DFT results

According to r²SCAN+U+rVV10, MnKO2 (space group Pmmn, #59) has a mass density of 4.04 g/cm³ and a ΔE vs. competing phases of 5 meV/atom. According to PBE, Ta2Hf3Si3 (space group P6_3/mcm, #193) has a mass density of 11.62 g/cm³, a ΔE vs. competing phases of -18 meV/atom, an E_coh per atom of 6.88 eV/atom and a Fermi-level density of states of 0.58 per eV per atom.